{"compound": "AlN(0001) with 3/4 ML of F (1 ML = one per top-layer Al atom)", "system": "surface N atom (bonded to Al, and to C of the adsorbate; 0.2 Å below the adsorbate-free surface's top heavy atom) beside reacted CF2 (split into C (on Al and N) and 2 × F (on Al)), coverage 1.00 × 10¹⁴ cm⁻²", "method": "r²SCAN on r²SCAN+rVV10 geometries", "remark": "the slab has an unscreened polarization field; other products may be lower", "atoms-in-molecules (AIM) charge on N in the ground state [e]": -1.50, "atoms-in-molecules (AIM) charge on N with the core vacancy present and its charge counted [e]": -1.23}